Simulation summary

Compound  Theory  Remark  Common logarithm of the desorption rate coefficient k_des in s⁻¹ at 200 °C  Common logarithm of the desorption rate coefficient k_des in s⁻¹ at 300 °C  Common logarithm of the desorption rate coefficient k_des in s⁻¹ at 400 °C
C2H2(ads) on Ni2Al3(10-11) with Al termination  detailed balance with unit sticking on RPBE//rev-vdW-DF2  the same calculation in rev-vdW-DF2 missed its lab check on binding energies  -6.8  -2.7  0.3